Calculated properties

1. Ag2HgSnS3Se (Cm), +2% uniaxial strain along [010], other dimensions held: HSE06 theoretical band gap 0.86 eV
2. tetragonal Al2Se5 (I4/m, #87), +2% uniaxial strain parallel to [100]: HSE06 theoretical band gap 2.30 eV
3. tetragonal Ag3BaGa (I4mm, #107): LDA (VWN) theoretical band gap 0.00 eV
4. monoclinic KO4TaTl2 (Cm, #8), -1% (001) biaxial strain: DD-RSH-CAM theoretical band gap 4.69 eV
5. tetragonal Ag4CoFePd6 (I4/mmm, #139): PBEsol+SOC (remark: not the ground state) theoretical band gap 0.00 eV
6. hexagonal Cu2Sc3Sn3 (P-62m, #189): HSE06 theoretical band gap 0.00 eV
7. Na2LaBiS4 (P2/m): r²SCAN0 theoretical band gap 3.40 eV
8. orthorhombic AgInZnZr (Cmm2, #35): PBEsol theoretical band gap 0.00 eV